DFT results

Crystal  Space group  System  Theory  Remark  Surface energy [J/m²]
(010) Bi5La6Sb surface  C2/m  13.9 Å film  HSE06 hybrid DFT  doubtful: it includes the strain energy of another functional's geometry  0.92